Calculated properties

crystal & space group & case & method & remark & result & measured \\
\hline
Sr$_{2}$Hg$_{4}$CdAl & R-3m & - & PET-OMAD-S (machine-learned potential) & - & ΔH$_{f}$ -0.4 eV per atom & - \\
antifluorite Li$_{2}$Te & Fm-3m & +1.5% uniaxial strain along [001] & rSCAN & - & theoretical lowest direct bandgap 3.650 eV & - \\
Sc$_{2}$O$_{3}$ & R3m & +0.5% uniaxial strain along [1-100] & GGA-PBE & - & theoretical VBM–CBM gap 3.0 eV & unstrained Sc2O3 (Ia-3): band gap 6.0 eV (approximate) \\
NdFeNi$_{4}$ & P-6m2 & - & GGA-PBEsol & - & ρ 8.941 g cm⁻³; average nearest-neighbor distance ⟨d$_{NN}$⟩ 2.476 Å; cell length a 4.890 Å; unit cell dimension c 3.899 Å; mean bond length between the Nd site and its 18 nearest neighbours 3.026 Å & - \\
rock-salt PbSe & Fm-3m & - & B3LYP & - & theoretical lowest direct bandgap 1.026 eV & smallest direct gap 0.29 eV (rocksalt, 300 K) \\
Pb2ZnReO6 & Fm-3m & on the lattice of Ba2ZnReO6 & GGA-PBE & - & magnetization M 0.1 μ_B/atom & - \\
HfZrVN$_{3}$ & P3m1 & - & SevenNet-l3i5 (machine-learned potential) & - & compression modulus 226 GPa & - \\
Ca$_{2}$Zr$_{2}$Se$_{3}$Te$_{3}$ & Amm2 & - & PET-OMat-S (machine-learned potential) & without LO-TO splitting & maximum zone-center phonon frequency (no LO-TO splitting) 264 1/cm & - \\